First-principles data

Compound & Case & Theory & Remark & Fermi contact term for ¹¹⁵In [MHz] & Principal value of A(¹¹⁵In) with the smallest magnitude [MHz] & Principal value of A(¹¹⁵In) with the second-largest magnitude [MHz] & ¹¹⁵In hyperfine interaction along the principal axis of strongest coupling [MHz] \\
\hline
amorphous InGaZnO₄ & In atom (neighbours O at 2.07, 2.16, 2.21 and 2.21 Å; nearest metal In at 3.08 Å; 1.99 Å from the defect) with the most spin in its sphere at an O vacancy (charge +1; the missing O was bonded to 3 In and 1 Ga; nearest metals In at 2.0 Å, In at 2.1 Å, In at 2.4 Å, Ga at 2.4 Å and Ga at 2.9 Å) & LAK on r²SCAN geometries & not checked against measurements; a learned potential made the glass; the isotropic part lacks core polarization; this form is never the stable one in HSE06 & 4574 & 4467 & 4473 & 4783 \\